Calculated properties

With SOGGA, we obtain for rock-salt ScS (space group Fm-3m) (-1.5% uniaxial strain along [001]) a density of states within about 0.2 eV of the Fermi level of 0.483 states/eV per atom, a mean Fermi velocity of 7.791 10⁵ m/s, an energy relative to the unstrained cell of 3.832 meV/atom and a uniaxial stress, positive in tension of -4.743 GPa.

Calculations on rhombohedral AuK$_{4}$RbP$_{2}$ (space group #166) with DFT (r2SCAN) yield a volume of 30.6 Å³/atom.

With r2SCAN+D3(BJ)-ATM, we obtain for orthorhombic Li$_{2}$Rb$_{3}$I$_{5}$ (space group #71) a computed band gap of 4.30 eV.

Calculations on rhombohedral InAg$_{2}$NaCl$_{6}$ (space group #146) (-1.5% (0001) biaxial strain) with DFT (PBEsol) yield a volume of 23.4 Å³/atom.

With DFT (PBEsol), we obtain for cubic PtCs$_{2}$H$_{6}$ (space group #225) a shear modulus (Hill average) of 5.58 GPa, a Young's modulus (Hill average) of 14.83 GPa, an elastic constant C11 of 21.77 GPa, an elastic constant C12 of 10.66 GPa and an elastic constant C44 of 5.60 GPa.

With DD-r2SCANH, we obtain for TlGaSSe (space group C2/m) (-1.5% uniaxial strain along [100]) a computed band gap of 0.93 eV.

Calculations on Tl2At3 (space group I41/amd) with MVS (remark: doubtful: the k-mesh, or the interpolation on it, may be too coarse) yield a density of states within about 0.2 eV of the Fermi level of 0.123 states/eV per atom.

With SCAN, we obtain for hexagonal YN (space group #194) (remark: doubtful: it includes the strain energy of another functional's geometry) a formation energy of -1.89 eV/atom. When YN (fcc, Fm-3m) is measured, the formation enthalpy is -1.55 eV/atom (298 K).